r2SCAN on HSE06 geometries run on 4H-SiC (P63mc), Cl on C's site next to vanadium (V, which isn't a vacancy) on Si's site, 4H polytype, charge -1, spin 3/2, on the hexagonal site of C and the hexagonal site of Si, about Cs symmetry, nucleus: C with 4 Si at 1.87 to 1.90 Å, 3.3 Å from the atom with the most spin, mean of 2 alike finished: local spin population from Voronoi analysis = 0.030 electrons
PBEsol on HSE06 geometries run on polar orthorhombic hafnium dioxide (Pca21, No. 29), Ti replacing Hf neighboring Al replacing Hf, charge 0, spin 1/2, about C1 symmetry, nucleus: Ti with 7 O at 1.84 to 2.70 Å, part of the defect, 2.7 Å from the atom with the most spin (remark: a lower, rearranged state exists; the electron may be partly the host's own) finished: local spin population from Voronoi analysis = -0.004 electrons